DFT results

Calculations on a (11$\bar{2}$0)-oriented InZnPtBa surface in R3m (6.7 Å film) with r²SCAN yield a mean distance to the nearest neighbour of 2.752 Å, a distance between the film's outermost nuclei of 5.129 Å and a shortest distance between two atoms of 2.521 Å.

With GGA-PBEsol, we obtain for the (100) surface of GdCoSi3 in I4mm (4.0 Å film) a mean distance to the nearest neighbour of 2.398 Å, a distance between the film's outermost nuclei of 2.184 Å and a shortest distance between two atoms of 2.248 Å.

Calculations on the (001) surface of NaInSi2O6 in C2/c (7.7 Å film) with HSE yield a mean distance to the nearest neighbour of 1.721 Å, a distance between the film's outermost nuclei of 7.647 Å and a shortest distance between two atoms of 1.551 Å.

With r²SCAN, we obtain for a (100)-oriented CaSrGe surface in P4/nmm (7.3 Å film) a mean distance to the nearest neighbour of 2.976 Å, a distance between the film's outermost nuclei of 6.051 Å and a shortest distance between two atoms of 2.859 Å.

With r²SCAN, we obtain for a (100)-oriented AgAuPdY surface in I$\bar{4}$m2 (8.3 Å film) a mean distance to the nearest neighbour of 2.893 Å, a distance between the film's outermost nuclei of 6.621 Å and a shortest distance between two atoms of 2.817 Å.

With HSE, we obtain for the (11-20) surface of CsPbBiCl6 in P312 (11.0 Å film) a mean distance to the nearest neighbour of 2.730 Å, a distance between the film's outermost nuclei of 10.13 Å and a shortest distance between two atoms of 2.529 Å.

With r²SCAN, we obtain for a (100)-oriented FeNb$_{2}$ surface in I4/mmm (6.2 Å film) a mean distance to the nearest neighbour of 2.606 Å, a distance between the film's outermost nuclei of 4.531 Å and a shortest distance between two atoms of 2.566 Å.

With r²SCAN, we obtain for a (100)-oriented CSi$_{7}$ surface in C2/m (7.5 Å film) a mean distance to the nearest neighbour of 2.056 Å, a distance between the film's outermost nuclei of 6.014 Å and a shortest distance between two atoms of 1.829 Å.

With r²SCAN, we obtain for a (001)-oriented SnNa$_{4}$Se$_{4}$ surface in P$\bar{4}$2$_{1}$c (7.3 Å film) a mean distance to the nearest neighbour of 2.702 Å, a distance between the film's outermost nuclei of 6.441 Å and a shortest distance between two atoms of 2.519 Å.

With r²SCAN, we obtain for a (010)-oriented Au$_{2}$Y$_{3}$Ge$_{4}$ surface in C2/m (6.6 Å film) a mean distance to the nearest neighbour of 2.661 Å, a distance between the film's outermost nuclei of 4.663 Å and a shortest distance between two atoms of 2.421 Å.

Calculations on a (100)-oriented MoZrGe surface in Pnma (7.0 Å film) with r²SCAN yield a mean distance to the nearest neighbour of 2.599 Å, a distance between the film's outermost nuclei of 5.755 Å and a shortest distance between two atoms of 2.470 Å.

With GGA-PBEsol, we obtain for a film with its surfaces parallel to the (001) planes of CrHfP (about 8 Å thick, with Fe for the outermost Hf) (remark: doubtful) a mean distance to the nearest neighbour of 2.400 Å, a height between the outermost atoms of 5.683 Å and a distance from a replaced site to the nearest atom of the rest of the film of 2.349 Å.

Calculations on a (100)-oriented Ag$_{3}$RbSe$_{2}$ surface in C2/m (15.0 Å film) with HSE yield a mean distance to the nearest neighbour of 2.793 Å, a distance between the film's outermost nuclei of 13.59 Å and a shortest distance between two atoms of 2.540 Å.

Calculations on a film with its surfaces parallel to the (010) planes of Au$_{4}$PdSc (about 9 Å thick (on the ordered crystal's own axes), with Ag for the outermost Au) with GGA-PBEsol yield a mean distance to the nearest neighbour of 2.801 Å, a height between the outermost atoms of 7.234 Å and a distance from a replaced site to the nearest atom of the rest of the film of 2.798 Å.

With r²SCAN, we obtain for a (100)-oriented Co$_{4}$Fe$_{5}$Ge surface in C2/m (11.5 Å film) a mean distance to the nearest neighbour of 2.412 Å, a distance between the film's outermost nuclei of 10.33 Å and a shortest distance between two atoms of 2.374 Å.

Calculations on a 2D form of Sn$_{3}$VS$_{3}$Se$_{5}$ in Pm (2 layers) with rVV10 yield a mean distance to the nearest neighbour of 2.587 Å, a height between the outermost atoms of 9.512 Å and a mean spacing of the layers of 6.022 Å.